Calculated properties

| Formula | Space group | Case | Functional | Remark | A_iso(¹¹⁵In) [MHz] | ¹¹⁵In anisotropic HF coupling A_aniso (A∥ = A_iso + 2A_aniso) [MHz] |
|---|---|---|---|---|---|---|
| bixbyite In2O3 | Ia-3 | Ga on In's site next to N on O's site, charge +3, spin 1, on the In site with 6 O at a mean 2.19 Å, about C1 symmetry, nucleus: In with 6 O at 2.09 to 2.44 Å, 3.3 Å from the atom with the most spin | DD-PBE0 on HSE06 geometries | the ground state is unsure; the isotropic part lacks core polarization | 12.8 | 3.16 |
| rutile SnO2 | P42/mnm | In on Sn's site next to Sb on Sn's site, charge +1, spin 1/2, about Cs symmetry, nucleus: In with 6 O at 2.10 to 2.28 Å, part of the defect, 2.28 Å from the atom with the most spin | DD-PBE0 on HSE06 geometries | the isotropic part lacks core polarization | -45.2 | -1.78 |